DFT results

Al3In5P8 in C2/m | MS1 (remark: doubtful: it includes the strain energy of another functional's geometry) | enthalpy of mixing ΔH_mix from the P63/mmc end members AlP and InP 53.02 meV/atom